Calculated properties

Formula  Symmetry  Case  Functional  Remark  Result
V6MoFe  Pm-3  neutral Mo vacancy, 32-atom cell  DFT (PBEsol)  -  density of states within about 0.4 eV of the Fermi energy 1.155 states/eV per atom
Cr1 Ti1 V2  P4/mmm, no. 123  -  vdW-DF-cx  -  density of states within about 0.4 eV of the Fermi energy 1.431 states/eV per atom
Si3 Y1  I4/mmm, no. 139  Mo incorporated on the Y sublattice (12-fold site), site fraction 1/8  HSE06 hybrid DFT  -  density of states within about 0.4 eV of the Fermi energy 0.359 states/eV per atom
Ir2 Pd1 Sc4 Zn1  R-3m, no. 166  Ag incorporated on the Zn sublattice, site fraction 1/4  r²SCAN+SOC  -  density of states within about 0.4 eV of the Fermi energy 0.496 states/eV per atom
Al1 Nb1  P4/nmm, no. 129  -  TM  -  density of states within about 0.4 eV of the Fermi energy 0.727 states/eV per atom
Pd4Cu3In2  C2/m  neutral Cu-on-Pd antisite (next to 6 Cu, 3 In and 3 Pd), 36-atom cell  BEEF-vdW  -  density of states within about 0.4 eV of the Fermi energy 0.340 states/eV per atom
Hf5Te8  C2/m  Br substituting for Te (site 1 of 3), 1 in 16  DFT (PBEsol)  -  density of states within about 0.4 eV of the Fermi energy 0.487 states/eV per atom
Nb1 S10 W4  Cm, no. 8  -  HSE12s  -  density of states within about 0.4 eV of the Fermi energy 0.184 states/eV per atom
Al3 C1 Ni9  P4/mmm, no. 123  Pb incorporated on the Al sublattice (site 1 of 2), 8.33% Pb-doped  r²SCAN+rVV10+SOC  doubtful: the average over energy may be far from the value at the Fermi level itself, and can even change the other way  density of states within about 0.4 eV of the Fermi energy 0.581 states/eV per atom
gamma TiAl  -  Fe incorporated on the Al sublattice, 25% Fe-doped  HSE06 hybrid DFT  doubtful: the cells may be in different spin or electronic states, so their differences needn't come from the stated change  density of states within about 0.4 eV of the Fermi energy 0.392 states/eV per atom
Al1 Fe3 Si2  P4/mmm, no. 123  -  rMS-RPBEl  -  density of states within about 0.4 eV of the Fermi energy 0.556 states/eV per atom
Ce1 Mg1 Sn2  I-42m, no. 121  -  DFT (PBEsol)  -  density of states within about 0.4 eV of the Fermi energy 2.338 states/eV per atom; spin polarisation in the vicinity of the Fermi level 57.96 %; maximum local spin moment 0.717 Bohr magnetons